Simulation summary

crystal & case & theory & remark & ⁶⁷Zn quadrupolar coupling constant C_Q [MHz] & EFG asymmetry parameter η \\
\hline
amorphous InGaZnO4 of low density (5.53 g/cm³) & Zn atom (bonded to 4 O at 1.92 to 2.10 Å), defect-free, quenched sample 4 & DFT-r2SCAN & such values missed their lab check; a learned potential made the glass; the sign means little, as η is near 1 & 21.6 & 0.90 \\